Crystal; Symmetry; System; Theory; Remark; Result
AgIn5S4Se4; P-42m; neutral In vacancy (next to 4 S), 28-atom cell; PBEsol; doubtful; "total magnetic moment per cell 0.336 Bohr magnetons; maximum local spin moment 0.108 Bohr magnetons"
(10-10)-oriented intermetallic CoSn8 surface; #189; 6.9 Å thick layer; HSE06; -; computed VBM–CBM gap 0.00 eV
(100)-oriented ordered Sc2S0.5Te2.5 surface; #12; 8.4 Å thick layer; r2SCAN; -; vacuum work function 4.96 eV
intermetallic ScTiIrNi; #216; Pt_Ni center, substituted fraction x = 1/8; r2SCAN; -; mean density of states in a window of roughly ±0.4 eV centred on E_F 0.832 states/eV per atom
Sn2Cd2P3As; #5; -; r2SCAN+rVV10; doubtful: it includes the strain energy of another functional's geometry; ΔE_f -0.16 eV per atom
CaMg3Nb2N6; P1; -; PBEsol; -; static dielectric constant 36.2
Zn4Mg2S3Se3; #8; neutral V_Zn center (site 4 of 4), simulation box of 24 atoms; AM05; -; "total magnetic moment per cell 0.004 Bohr magnetons; maximum local spin moment 0.000 Bohr magnetons"
(10-10)-oriented intermetallic CrRh2 surface; #194; 9.2 Å thick layer; GAM; doubtful; "mean density of states in a window of roughly ±0.2 eV centred on E_F 1.143 states/eV per atom; spin polarisation near the Fermi level 0.57 %; maximum local spin moment 2.888 Bohr magnetons"